[r²SCAN] Al3AsP2 [#156], Ge substitutional on As (Ge_{As}), 1/4 substitution (remark: doubtful: the moment doesn't fit the electron count, so bands are partly filled on this k-mesh): net spin magnetisation per cell = 0.555 Bohr magnetons, largest local magnetic moment (spin contribution) = 0.139 Bohr magnetons
[SOGGA11] γ-gallium(II) selenide [#160], Ta substitutional on Se (Ta_{Se}) (site 1 of 2), with 7.14% tantalum: net spin magnetisation per cell = 1 Bohr magnetons, largest local magnetic moment (spin contribution) = 0.491 Bohr magnetons